Calculated properties

Formula  Space group  System  expt.  Functional  Remark  E_surf [J/m²]
InGaNAs  P3m1  (11-20) surface, 5.3 Å film  -  DFT (LDA)  -  0.3
w-boron nitride  -  (11-20) slab, slab thickness = 7.7 Å  -  DFT (LDA)  -  2.8
zinc-blende ZnS  F-43m  (110) surface, 5.7 Å film  -  Stillinger-Weber (force field)  -  1.2
α-cristobalite silicon dioxide  #96  (001) slab, slab thickness = 8.8 Å  SiO2 (phase not stated): mean surface energy 0.287 J/m²  DFT (r2SCAN)  doubtful: it includes the strain energy of another functional's geometry  2.1
Ag1 Au1 Ni2  #12  (010) slab, slab thickness = 8.3 Å  -  PET-OMat-S (machine-learned potential)  -  1.2
rock salt lanthanum monoselenide  #225  (001) slab, slab thickness = 18.3 Å  -  MACE-MPA-0 (machine-learned potential)  -  0.5
rock-salt CsCl  Fm-3m  (110) surface, 7.3 Å film  -  PET-MAD-S 1.6 (machine-learned potential)  -  0.2
zinc(II) oxide  #216  (110) slab, slab thickness = 8.2 Å  -  MACE-MPA-0+D3(BJ) (machine-learned potential)  -  1.3
γ-iron  -  (001) slab, slab thickness = 5.2 Å  Fe (fcc, Fm-3m): mean surface energy 2.2 J/m²  DFT-PBEsol  not the ground state; doubtful: it includes the strain energy of another functional's geometry  2.9
HfNbCN  P3m1  (11-20) surface, 9.3 Å film  -  DFT-PBEsol  -  3.4
HfTaN2  P-6m2  (11-20) surface, 4.5 Å film  -  DFT-PBEsol  -  2.7
Ga1 N3 Sr3  #176  (0001) slab, slab thickness = 13.4 Å  -  PET-OMat-S (machine-learned potential)  -  0.5
yttrium niobate  #4  (100) slab, slab thickness = 15.6 Å  -  DFT (r2SCAN)  doubtful: it includes the strain energy of another functional's geometry  1.1
CaBGeP  P4/nmm  (100) surface, 4.0 Å film  -  DFT-PBEsol  -  0.7
Co2 Mo1 Si2 Ti1  #26  (010) slab, slab thickness = 13.8 Å  -  PET-OMat-S (machine-learned potential)  -  2.7
Ge1 Si1 W1  #107  (110) slab, slab thickness = 18.4 Å  -  DFT-PBEsol  -  2.3
Ni3 Pd2  #12  (001) slab, slab thickness = 10.9 Å  -  DFT-PBE  -  1.8
SrCa5  C2/m  (100) surface, 9.7 Å film  -  DFT-PBEsol  doubtful: it includes the strain energy of another functional's geometry  0.6
In1 N2 Y1  #129  (100) slab, slab thickness = 6.9 Å  -  DFT-PBE  -  1.6
lithium calcium silicate  #121  (100) slab, slab thickness = 10.1 Å  -  PET-MAD-S 1.6+D3(BJ) (machine-learned potential)  -  1.4
Ge1 Sc2 Te4  #119  (100) slab, slab thickness = 5.9 Å  -  DFT (LDA)  doubtful: it includes the strain energy of another functional's geometry  0.3
C1 Ge3  #115  (100) slab, slab thickness = 12.7 Å  -  DFT-PBEsol  -  0.7
MnP-type iridium monosilicide  #62  (100) slab, slab thickness = 8.4 Å  -  DFT (r2SCAN)  doubtful: it includes the strain energy of another functional's geometry  2.7
gamma-SnF2  P41212  (001) surface, 8.2 Å film  -  DFT-PBE  doubtful: it includes the strain energy of another functional's geometry  0.1